Computed values

* tetragonal GaIrMg (I4mm, no. 107), ε_biax = +2% in the (001) plane, all other strains zero: PET-OMat-S (machine-learned potential) wavenumber of the lowest-lying optical phonon at the Brillouin zone centre (negative if imaginary) 144.1 cm^-1
* L12 TiAl3 (Pm-3m), +0.5% uniaxial strain along [110]: PET-OMAD-S (machine-learned potential) wavenumber of the lowest-lying optical phonon at the Brillouin zone centre (negative if imaginary) 249.2 cm^-1
* Pd4AuCuSn2 (Amm2): PBEsol wavenumber of the lowest-lying optical phonon at the Brillouin zone centre (negative if imaginary) 43.81 cm^-1, EPC constant λ 0.365, electron mean free path λ (300 K) 8.237 nm
* trigonal Sc2CF2 (P-3m1, no. 164): PBEsol wavenumber of the lowest-lying optical phonon at the Brillouin zone centre (negative if imaginary) 177.9 cm^-1, average ε∞ 7.293, orientation-averaged phonon thermal conductivity at 300 K 19.54 W m-1 K-1, lattice contribution to the thermal conductivity normal to the c axis at 300 K 27.92 W m-1 K-1, κl,avg (300 K, no isotope scattering) 19.54 W m-1 K-1, zero-frequency electronic refractive index (directional average) 2.701
* trigonal Zn2MgSb2 (P-3m1, no. 164): r2SCAN wavenumber of the lowest-lying optical phonon at the Brillouin zone centre (negative if imaginary) 43.16 cm^-1
* rhombohedral InB3P3Sb (R3m, no. 160): PBEsol wavenumber of the lowest-lying optical phonon at the Brillouin zone centre (negative if imaginary) 51.29 cm^-1
* orthorhombic SnCa2O4 (Pbam, no. 55), ε_biax = +3% in the (001) plane, all other strains zero: HSE06 wavenumber of the lowest-lying optical phonon at the Brillouin zone centre (negative if imaginary) 95.12 cm^-1
* rhombohedral InTi2N (R-3m, no. 166), cell parameters taken from Hf2InN: PBEsol wavenumber of the lowest-lying optical phonon at the Brillouin zone centre (negative if imaginary) 68.37 cm^-1